HSE06 on r²SCAN geometries run on low-density amorphous structure of InGaZnO4 at 4.75 grams per cubic centimetre, metal with the most spin at an O vacancy (charge +1) (remark: not checked against measurements; a learned potential made the glass; this method's Ga and In couplings were 30 to 70% too small in two measured radicals; the isotropic part lacks core polarization; such forms are almost never the stable ones; some sites may ionize in a larger cell) finished: isotropic ¹¹⁵In hyperfine coupling (mean over 20 sites where that is In) = 3557 MHz, isotropic ¹¹⁵In HFCC (minimum over 20 sites with In as that atom) = 1763 MHz, ¹¹⁵In isotropic hyperfine constant A_iso (highest of the 20 sites at which that atom is In) = 6998 MHz, scatter (1σ) of the isotropic ¹¹⁵In hyperfine coupling (over 20 sites where that is In) = 1503 MHz, isotropic ¹¹⁵In hyperfine coupling (mean over the 6 sites where it's bonded to 3 O) = 4352 MHz, isotropic ¹¹⁵In hyperfine coupling (mean over the 12 sites where it's bonded to 4 O) = 3107 MHz